Compound; Space group; System; experiment; Method; Remark; Electron affinity χ [eV]
MnPdO4; -; two-dimensional structure; -; r2SCAN meta-GGA; -; 6.6
In2O3; R-3, rhombohedral; (11-20) slab, thickness t = 11.1 Å; In2O3 (Ia-3): electron affinity 4.5 eV; HSE03; -; 5.4
PbGe2Br6; -; neutral vacant Br site (next to 3 Ge) in a sheet, 27-atom simulation cell; -; HSE06 hybrid DFT; -; 4.3
GeS2; Fdd2; (010) surface, 9.4 Å film; -; HISS; -; 4.3
MgPb2Se3; P-3m1; (10-10) surface, 7.2 Å film; -; SG4; -; 3.7
ordered GaP0.5Sb0.5; Cm, monoclinic; (010) slab, thickness t = 10.2 Å; -; HSE06 hybrid DFT; -; 4.0
TlNO2; P3_121, trigonal; (10-10) slab, thickness t = 6.4 Å; -; HSE12s; -; 2.7
ZrTi2Sn2Se10; C2/m; sheet, 1 layer; -; r2SCAN meta-GGA; -; 5.4
SrCa2Te3; Immm, orthorhombic; (010) slab, thickness t = 9.6 Å; -; r2SCAN meta-GGA; -; 2.5
Rb2CdF2Cl2; I4/mmm, tetragonal; (100) slab, thickness t = 9.1 Å; -; r²SCAN+D3(BJ)-ATM; -; 1.9
NaAlP2Se6; C2, monoclinic; two-dimensional structure, 1-layer slab; -; HSE06+D3; -; 3.6
Ca2GeP2; Cmc2_1, orthorhombic; (100) slab, thickness t = 3.8 Å; -; r2SCAN meta-GGA; -; 1.7
CaZnP; C2/m; (001) surface, 12.5 Å film; -; DFT (PBEsol); -; 2.2
K2AgAuTe2; P-6m2; (11-20) surface, 7.0 Å film; -; DFT (PBEsol); -; 3.1
Sn2TeS6; P-31m; sheet, 2 layers; -; rev-vdW-DF2; -; 5.1
Tl2MnSiSe4; I-42m, tetragonal; (100) slab, thickness t = 7.9 Å; -; r2SCAN meta-GGA; not the ground state; 4.9
Y2NiF8; C2/m, monoclinic; (110) slab, thickness t = 11.0 Å; -; PBEsol+U; -; 2.5
Ni2Ge3O8; C2/m, monoclinic; (100) slab, thickness t = 4.7 Å; -; r²SCAN+rVV10; -; 3.8
Ge3C2; Imm2, orthorhombic; (110) slab, thickness t = 8.1 Å; -; DFT (PBEsol); -; 4.6
Sr3SiO; Pnma, orthorhombic; (100) slab, thickness t = 14.1 Å; -; r²SCAN+rVV10; -; 1.7
HfZrAs2S2; Imm2; (100) surface, 3.6 Å film; -; HISS; -; 3.9
CsVMo2O8; P-3m1, trigonal; (10-10) slab, thickness t = 9.8 Å; -; HISS; -; 3.3
ZrI2; -; two-dimensional structure; -; r2SCAN meta-GGA; -; 3.8
ScBiO4; P2/c; (001) surface, 5.3 Å film; -; DFT (PBEsol); -; 6.3